Calculated properties

crystal & space group & case & functional & remark & result \\
\hline
rutile tin dioxide & No. 136 & substitutional phosphorus impurity at the tin site, q = +1, w/o free-carrier scattering, directional avg. & r²SCAN + T-matrix and Boltzmann transport & this method missed its lab check on dopants that give free carriers; the defect's scattering is probably a little low & defect concentration for a 10% reduction in lattice thermal conductivity at 300 K 3.1e+19 cm^-3; defect concentration for a 50% reduction in lattice thermal conductivity at 300 K 4.7e+20 cm^-3 \\
*RuCl$_2$ → *RuCl + *Cl over Ru(0001) & - & - & rev-vdW-DF2 & this method puts whole depositions too far uphill & ΔE$_r$ (each adsorbed species calculated separately) -0.32 eV \\